Calculated properties

| compound | symmetry | system | method | remark | CBM depth below vacuum [eV] |
|---|---|---|---|---|---|
| monoclinic Pb4O2SBr2(010) surface | C2/m | t_film = 4.1 Å | DFT-LDA | - | 3.1 |
| monoclinic La2NSeF(110) surface | C2/m | t_film = 7.6 Å | DFT (r2SCAN) | doubtful: the cells may differ in a second way, such as a distortion that only some of them made, so their differences needn't come from the stated change | 1.4 |
| tetragonal GaAl2N3(100) surface | I-4m2 | t_film = 7.8 Å | DFT (PBEsol) | - | 3.6 |
| tetragonal BaMg2As2(100) surface | I4/mmm | t_film = 17.2 Å | hybrid DFT (HSE06) | - | 3.1 |
| rhombohedral K2MnGeF6(10-10) surface | R-3 | t_film = 5.2 Å | hybrid DFT (HSE06) | - | 1.0 |
| SbSe2 | - | two-dimensional crystal | DFT-LDA | - | 4.3 |
| SbBO3 | - | Ti substituting for Sb in a sheet, 1 in 6 | BEEF-vdW | doubtful | 3.0 |
| orthorhombic Pd2S3 | Pmmn | two-dimensional crystal, 1 layer thick | MS-B86bl | - | 4.2 |
| rhombohedral BaSrTe2(11-20) surface | R3m | t_film = 4.7 Å | HISS | - | 2.1 |
| tetragonal MgAc2O4(100) surface | I4/mmm | t_film = 9.8 Å | DFT (r2SCAN) | - | 1.4 |
| monoclinic KAgInCl6(100) surface | C2 | t_film = 13.8 Å | r2SCAN+SOC | - | 6.7 |
| trigonal Li2PdBr6 | P-31m | two-dimensional crystal, 4 layers thick | r2SCAN+D3(BJ) | - | 6.0 |